KPbBiTeO₆ in P2₁
functional: an optimally tuned hybrid (PBE-based, with a spin-orbit correction)
offset of the lowest direct gap above the band gap, calculated with the optimally tuned hybrid: 0.57 eV

(As₄SeS₂)(As₄S₃) in P1
functional: an optimally tuned hybrid (PBE-based, with a spin-orbit correction)
offset of the lowest direct gap above the band gap, calculated with the optimally tuned hybrid: 0.16 eV

CsVO2(SO4) in Pbcm
functional: an optimally tuned hybrid (PBE-based, with a spin-orbit correction)
offset of the lowest direct gap above the band gap, calculated with the optimally tuned hybrid: 0.00 eV

wurtzite-stannite Cu₂CdSiSe₄
functional: an optimally tuned hybrid (PBE-based, with a spin-orbit correction)
offset of the lowest direct gap above the band gap, calculated with the optimally tuned hybrid: 0.00 eV

Ba2TaAs3 in Pnma
functional: an optimally tuned hybrid (PBE-based, with a spin-orbit correction)
offset of the lowest direct gap above the band gap, calculated with the optimally tuned hybrid: 0.15 eV

AcWN₃ in P4₁
functional: an optimally tuned hybrid (PBE-based, with a spin-orbit correction)
offset of the lowest direct gap above the band gap, calculated with the optimally tuned hybrid: 0.56 eV

chalcopyrite BeSiAs2 in I-42d
functional: an optimally tuned hybrid (PBE-based, with a spin-orbit correction)
offset of the lowest direct gap above the band gap, calculated with the optimally tuned hybrid: 0.02 eV

Lu2HfS5 in P-1
functional: an optimally tuned hybrid (PBE-based, with a spin-orbit correction)
offset of the lowest direct gap above the band gap, calculated with the optimally tuned hybrid: 0.24 eV

Al₁₆AsP₁₅ in P2/m
functional: an optimally tuned hybrid (PBE-based, with a spin-orbit correction)
offset of the lowest direct gap above the band gap, calculated with the optimally tuned hybrid: 0.11 eV

MgZnAl₄O₈ in R3̄m
functional: an optimally tuned hybrid (PBE-based, with a spin-orbit correction)
offset of the lowest direct gap above the band gap, calculated with the optimally tuned hybrid: 0.00 eV

alpha-PbO2-type GeO₂
functional: an optimally tuned hybrid (PBE-based, with a spin-orbit correction)
offset of the lowest direct gap above the band gap, calculated with the optimally tuned hybrid: 0.00 eV

K₂ZnH₂Te in Pmmn
functional: an optimally tuned hybrid (PBE-based, with a spin-orbit correction)
offset of the lowest direct gap above the band gap, calculated with the optimally tuned hybrid: 0.04 eV